formula	symmetry	system	theory	remark	electron work function [eV]
Cu₃Pt	P6₃/mmc	(0001) face, 8.4 Å thick layer	r2SCAN	-	5.05
Mn2FeB2	P4/mbm	(101) surface, 6.4 Å film	PBEsol	-	4.33
La₃Ni₂Si₃	Cmcm	(110) face, 7.6 Å thick layer	N12	-	2.67
Cu₂LiP₂Yb	P3̄m1	(101̄0) face, 6.8 Å thick layer	HSE06	-	5.02
MnSb₂Sr	P4/nmm	(100) face, 4.4 Å thick layer	BLYP	not the ground state	3.43
GeIrTi	P6̄m2	(112̄0) face, 8.5 Å thick layer	HSE06	-	4.60
HfZr2C3	P-3m1	(10-10) surface, 8.5 Å film	HSE06	-	3.59
Bi₃S₄	R3̄m	nanosheet, 2-layer-thick film	LDA	doubtful	5.09
AuBiSn	P3m1	(112̄0) face, 4.2 Å thick layer	HSE06	-	4.45
CuGaZr	Pnma	(100) face, 12.9 Å thick layer	PBEsol	-	4.65
BaGe₂Pd	R3̄m	(112̄0) face, 12.8 Å thick layer	HSE06	-	3.35
Hf₃P₄Ti	P3m1	(112̄0) face, 3.6 Å thick layer	rev-vdW-DF2	-	5.02
alpha-CNb₂	Pnma	(010) face, 7.7 Å thick layer	PBEsol	-	3.46
Mg₃Si₂	-	slab cut parallel to the (100) plane, with a thickness of about 8 Å	TM	-	3.82
Cr₃Fe	R3̄m	(0001) face, 5.6 Å thick layer	PBEsol	doubtful	4.01
Fe₂Pt	I4₁/amd	(001) face, 22.6 Å thick layer	r2SCAN	-	4.61